{"formula": "cubic WSi2", "sg": "Fm-3m", "xc": "GGA-PBEsol", "remark": "doubtful", "mean Fermi speed [10⁵ m/s]": 4.793}
{"formula": "tetragonal Au2MnLa", "sg": "P4/mmm", "xc": "PET-OMat-S (machine-learned potential)", "average volume per atom [Å^3/atom]": 21}